First-principles data

hafnium nitride (HfN) [#194], -1.2% uniaxial strain along [0001]
functional: PBEsol
remark: doubtful
average vF: 5.091 10⁵ m/s